Al9Cu2Pt4 (P-1, No. 2), neutral antisite Cu on the Pt sublattice (next to 8 Al, 1 Cu and 2 Pt), 30-atom cell, from the pure elements by MACE-MPA-0 (machine-learned potential) -> E_form 2.0 eV
Nb2Ta3Hf2C7 (R-3m, No. 166), Si-for-C substitution (next to 3 Nb and 3 Ta), 4.76% Si by HSE06 -> DOS within ~0.4 eV of EF 0.244 states/eV per atom
Cs2CeI6 (Fm-3m), (111) surface, 20.3 Å film by r²SCAN (remark: doubtful: it includes the strain energy of another functional's geometry) -> surface energy σ 0.1 J/m2
PtS2Cl2 (C2/m), sheet, 2 layers by vdW-DF2 -> conduction band minimum below the vacuum level 6.3 eV